When one H2 molecule in a-La2Si2O7 (at one cell's bottleneck, in a ring of 3 La, 2 Si and 5 O atoms, centred 1.97 Å from the nearest atom of the undisturbed glass, closest contact H to O 1.99 Å) is calculated with r2SCAN+rVV10 (remark: a learned potential made the glass; bonds of the glass change; the barrier is only a lower bound for its path; a lower path may be missing), the length of the hop over the barrier is 1.3 Å, the largest net move of an atom of the glass in the hop over the barrier is 2.0 Å, the barrier of that single hop from its shallower side (at coarser settings) is 0.24 eV and the barrier of that single hop from its deeper side (at coarser settings) is 0.47 eV.
When the band of the O-H stretch of hydrogen-bonded OH bonded to Si (2 modes per cell) at the reacting site before the step Hf-O-H* + GaMe3 → Hf-O-GaMe2* + CH4 (earlier: HfCl4 binds at O-H and loses Cl as HCl, then H2O replaces the grafted group's Cl with OH, releasing HCl (three times)) on hydroxylated (101) face of α-cristobalite SiO2 with 4.9 OH nm⁻² present as single silanols (cell area 1.6 nm²) is calculated with rev-vdW-DF2, the mean length of the stretching bonds is 0.995 Å.
We ran HSE06 on a pair made of a Si vacancy and a S atom occupying a Si lattice site in 3C-carborundum in F-43m (most stable configuration on the diffusion path) (remark: not checked against measurements) and found that its lowest principal value of the elastic dipole (positive if it expands the crystal) (charge +1, Fermi level at the valence band top) is -34.7 eV, its middle principal value of the elastic dipole (positive if it expands the crystal) (charge +1, Fermi level at the valence band top) is -7.3 eV and its highest principal value of the elastic dipole (positive if it expands the crystal) (charge +1, Fermi level at the valence band top) is 1.0 eV.
We ran r2SCAN on HSE06 geometries on a pair made of an Y atom occupying a Hf lattice site and a Sn atom occupying a Hf lattice site in monoclinic hafnium(IV) oxide in P21/c (charge 0, spin 1/2, about C1 symmetry, nucleus: Hf with 7 O at 2.03 to 2.20 Å, 2.2 Å from the atom with the most spin) and found that its net spin on the atom (in its Voronoi cell) is -0.006 electrons.
We ran HSE06 on r2SCAN geometries on an In atom (with a share of the trapped electrons; neighbours O at 2.19, 2.23, 2.27 and 2.29 Å; nearest metal In at 3.10 Å; 3.23 Å from the defect) at interstitial H (charge -1; as a hydroxyl; nearest metals In at 2.7 Å, In at 2.8 Å, Zn at 2.9 Å, In at 3.2 Å and In at 3.3 Å) in amorphous multicomponent oxide with In, Ga and Zn cations in a mole ratio of 10:1:1 (remark: such values missed their lab check, which had only other elements; a learned potential made the glass; it may ionize in a larger cell; metals trap two of the electrons, and in HSE06 such forms are almost never as stable as charge +1) and found that its quadrupole coupling C_Q of ¹¹⁵In is 281 MHz and its field-gradient asymmetry η is 0.63.
We ran r2SCAN on an O atom (bonded to 1 In and 3 Zn; 2.64 Å from the defect) at an O vacancy holding one H (charge -1; as H on metal; the missing O was bonded to 4 Zn; nearest metals Zn at 1.7 Å, Zn at 1.8 Å, Zn at 2.3 Å, Zn at 3.2 Å and Zn at 3.4 Å) in a-In-Zn-O (cation ratio In:Zn = 1:2) (remark: such values missed their lab check; a learned potential made the glass; it may ionize in a larger cell; metals trap two of the electrons, and in HSE06 such forms are almost never as stable as charge +1; includes a lasting rearrangement of the glass) and found that its quadrupole coupling C_Q of ¹⁷O is 3.93 MHz and its field-gradient asymmetry η is 0.85.
We ran PBEsol on trinickel aluminide in Pm-3m (L1₂, sheared along [-1-12] on (111), normal and other shear stresses relaxed) (remark: past the first instability in PBEsol) and found that its stiffness of the softest long-wavelength acoustic wave (at 17.5% shear strain) is -10.2 GPa, its stiffness of the softest long-wavelength acoustic wave (at 21% shear strain) is -19.0 GPa and its stiffness of the softest long-wavelength acoustic wave (at 24.5% shear strain) is -25.7 GPa.
When acac_ad + HCOOH_ad → Hacac_ad + HCOO_ad on the (100) surface of Ir (Hacac: acetylacetone (enol), acac: acetylacetonate) is calculated with harmonic transition-state theory on optB88-vdW//rev-vdW-DF2 (remark: the same calculation in rev-vdW-DF2 missed its lab check on barriers; the barrier may be too low, as DFT didn't follow the whole path), the log10 of the backward rate constant in s⁻¹ (300 °C, per site at unit coverages) is 6.5.
When zinc-blende SiC (3C, F-43m) with 6.25% Ti substitution on the C sublattice (3.0×10²¹ dopants/cm³) (neutral dopants in a periodic supercell, lattice constants fixed at the undoped r2SCAN values, 3m site symmetry, without SOC) is calculated with r2SCAN (remark: not checked against measurements; the valence band edge is ill-defined), the calculated mean energy of the second-lowest impurity band in the gap (above the valence band edge) is 1.69 eV, the calculated bottom of the second-lowest impurity band in the gap (above the valence band edge) is 1.09 eV, the calculated top of the second-lowest impurity band in the gap (above the valence band edge) is 1.95 eV, the filling of the second-lowest impurity band in the gap is 100 %, the share on Ti of the second-lowest impurity band in the gap is 46 % and the share on Ti's neighbors of the second-lowest impurity band in the gap is 23 %.
We ran r2SCAN on the recoil ejection of SiO from the surface of β-Si3N4 (10-10) slab, initially bare and then modified by exchanging 2 N for 3 O (3.0 per nm²) (outward-normal kick to the whole SiO group incl. shared ligands, 1 Si-N, 2 Si-O and 1 O-Si bonds to the surface, Si 1.04 Å below the highest atom, 1.32 nm² cell, 0 K) and found that its length of its Si-N bond to the surface (before the kick) is 1.74 Å, its mean length of its Si-O bonds to the surface (before the kick) is 1.70 Å, its length of its O-Si bond to the surface (before the kick) is 1.62 Å, its Si-O bond length within the group (before the kick) is 1.65 Å, its total Bader charge of the group (before the kick) is 1.53 e and its Bader charge of the kicked Si (before the kick) is 3.16 e.
We ran HSE06 ΔSCF on r2SCAN+rVV10 geometries on a surface O atom (bonded to 2 H and Ga; donating 2 H bonds to O; level with the adsorbate-free surface's top heavy atom; one of 2 alike) beside reacted MoF6 (turned into F6MoO (with O from the slab, on Ga)) on GaN(0001) with three OH and one H2O per four outermost Ga atoms, one on each (at a coverage of 0.95/nm²) (remark: its lab check passed, but had no case like this; the slab has an unscreened polarization field; the surface is metastable, as it has a lower form; the slab's own field lowers the top's lines by roughly 0.2 eV against the substrate's; other products may be lower) and found that its core-level O 1s binding energy (from the vacuum level of the adsorbate-free surface, calibrated to one measured line) is 537.86 eV.
We ran LDA on an uncharged 180° domain wall in an NbOI2-type monolayer of NbOClBr (Cl and Br on alternate bridges, with the metals paired across Cl) (started within a pair of chains, two walls per 2 cells) (remark: not checked against measurements; the wall may be at a saddle, and functionals differ widely) and found that its wall energy (negative if stripes are preferred) is 0.08 meV/Å and its peak polar displacement between the walls as a share of the uniform layer's is 0.34.
When a Zn atom (bonded to 5 O; 3.34 Å from the defect) at an O vacancy (charge 0; the missing O was bonded to 3 In; nearest metals In at 1.7 Å, In at 2.3 Å, In at 2.5 Å, In at 3.0 Å and In at 3.2 Å) in a-In-Zn-O (cation ratio In:Zn = 2:1) is calculated with r2SCAN (remark: not checked against measurements; a learned potential made the glass; the structure isn't a minimum in HSE06; with the core hole its sign may differ), the initial-state Zn 1s binding-energy shift (relative to its element's mean in the defect-free film) is 0.14 eV and the initial-state Zn 1s binding-energy shift (relative to the same atom without the defect) is 0.04 eV.
When splitting of chemisorbed CH3CCH2 into adsorbed CH3CCH and a hydrogen adatom on Al-terminated NiAl(100) is calculated with harmonic transition-state theory on optB88-vdW//rev-vdW-DF2 (remark: the same calculation in rev-vdW-DF2 missed its lab check on barriers), the log10 of the forward rate constant in s⁻¹ (200 °C) is 8.8, the log10 of the forward rate constant in s⁻¹ (300 °C) is 9.5, the log10 of the forward rate constant in s⁻¹ (400 °C) is 10.0 and the log10 of the backward rate constant in s⁻¹ (300 °C, per site at unit coverages) is 4.9.
We ran HISS on interstitial H in amorphous In2O3 (in cells of 150 atoms) (mean value over the sites) (remark: a learned potential made the glass; leaves out levels buried in the valence band, so may be too shallow) and found that its filled Kohn-Sham level of H relative to the conduction band minimum (charge -1) is -2.21 eV.
We ran rev-vdW-DF2//r2SCAN+rVV10 on the reaction 1/2 I2(g) → I(surface) on rearranged form of bare C54-TiSi2(001), after adsorbing 3.8 I per nm² (1.57 nm² cell) (remark: not checked against measurements; a rebuilt layer, which a real surface needn't reach; r2SCAN+rVV10's magnetism here may be an artefact) and found that its mean reaction energy (from zero up to this coverage) is -1.98 eV and its mean reaction energy (from 0.6 per nm² up to this coverage) is -1.99 eV.